{"compound": "CsMg₄PAs₂", "space_group": "P4/mmm, #123", "method": "optPBE-vdW", "mean atomic volume [Å^3/atom]": 26.7}
{"compound": "Cd₃NCl₂I", "space_group": "Pm, #6", "method": "DFT-HSE06", "calculated electronic band gap [eV]": 1.96}
{"compound": "Sn₂Ge₇CSi₂", "space_group": "P1, #1", "method": "SevenNet-0 (machine-learned potential)", "Voigt–Reuss–Hill shear modulus [GPa]": 16.13, "Hill Young's modulus EH [GPa]": 43.95, "highest zone-center phonon frequency of the computed cell [cm^-1]": 591.3, "Poisson's ratio from the Hill-averaged bulk and shear moduli": 0.362, "speed of sound (longitudinal, polycrystalline) [km s⁻¹]": 3.859, "speed of sound (shear waves, polycrystal) [km s⁻¹]": 1.792}
{"compound": "CoNi₂AgAl₄", "space_group": "P4/mmm, #123", "method": "SevenNet-0 (machine-learned potential)", "incompressibility [GPa]": 142}